ωB97M-V//r2SCAN+rVV10 predicts that the reaction Zr(py)2* + 4 F* → Zr vacancy + ZrF4(py)2(g) (py = pyridine) at a top Zr atom (originally bonded to 6 F) on ZrF4(-111) in the β phase (1.80 nm^2 surface supercell) (remark: not checked against measurements; a state may be metastable) has a desorption energy of the etch product of 3.00 eV. HSE06 at r2SCAN's lattice predicts that C_O in tetragonal rutile O2Sn (charge +2, C1 symmetry, local vibrational mode: the highest of 3, mainly a stretch of O-C) (remark: its lab check passed, but had no case like this) has a harmonic wavenumber of 1451 cm-1. optB88-vdW//rev-vdW-DF2 predicts that the transfer of the cyclo[C(CHCH3)CHCHCHCH] ligand from Rh(cyclo[C(CHCH3)CHCHCHCH])(chd)* to the Rh(211) surface, leaving Rh(chd)* (chd: 1,3-cyclohexadiene) (remark: the same calculation in rev-vdW-DF2 missed its lab check) has an activation barrier from the adsorbed reactant of 0.43 eV. HSE06-D3(BJ)//r2SCAN+rVV10 predicts that the etch step (*C)3SiH + HF(g) + H2O(g) → (*C)3SiF + H2(g) + H2O(g) (HF replacing H, with H2O as the proton's relay) on (0001) face of 4H-SiC with one hydrogen atom bonded to every surface silicon atom (supercell cross-section 0.98 nm²) (remark: not checked against measurements; on the hexagonally stacked one of this polytype's two terraces) has a co-adsorption energy of both molecules before reaction (negative if bound) of -0.64 eV, a reaction energy (from the separated reactants to the separated products) of -1.18 eV, a reaction energy (from the separated reactants to the adsorbed products, before desorption) of -1.45 eV and a desorption energy of both gaseous products of 0.27 eV. HISS predicts that Au on Si's site in α-quartz SiO2 (P3221) (net spin 1 μB at charge -2 and 0 μB at charge -3, in a metastable form at charge -2) (remark: an unsure charge correction; such values missed their lab check) has a relaxation energy (charge -2, from the geometry of charge -3) of 1.52 eV and a relaxation energy (charge -3, from the geometry of charge -2) of 1.60 eV. r2SCAN+rVV10 gives bilayer α-In2Se3 with oppositely polarized layers (tetrahedral sides inward) sliding from AcBbA BcCaB into AcBbA CaAbC registry (compressed along the stacking direction at 8 GPa, stacking written bottom first, anions in caps) (remark: not checked against measurements; a layer's own planes slip at some shifts, so it may keep its form only by symmetry; the stacking is a saddle in r2SCAN+rVV10 once the layers' own planes may shear) a lattice constant (fixed at the lone layer's) of 4.028 Å, a change in the electrostatic potential step (vacuum above minus below) of -3.0 mV and a switchable 2D polarization (half the magnitude of the change in the vertical dipole per area) of 0.013 pC/m. ωB97M-V/SMD//B3LYP-D4 gives the aqueous cleavage of the Si-O bond of Si(CH3)3-OSiH3 (a cluster model of a low-k organosilicate) by NH3 (3 further explicit waters, etchant at 1 mol/L, associative path) (remark: this method missed its lab check) an electronic energy of the reactant complex relative to the separated reactants of -26.7 kJ/mol, an electronic energy of the first transition state relative to the separated reactants (Si-N forms) of 8.8 kJ/mol, an electronic energy of the intermediate relative to the separated reactants (adduct) of 4.6 kJ/mol, an electronic energy of the second transition state relative to the separated reactants (Si-O breaks) of 46.5 kJ/mol and an electronic energy of the product complex relative to the separated reactants of 25.9 kJ/mol. r²SCAN predicts that Hf at the Σ5 (310)/[001] symmetric tilt GB in body-centred cubic Mo (lowest-energy site, one solute atom per 0.78 nm²) has a shortest Hf-Mo distance from the solute of 2.71 Å, a Bader charge of the Hf solute of 1.19 e and a Voronoi volume of the Hf solute of 18.4 Å³.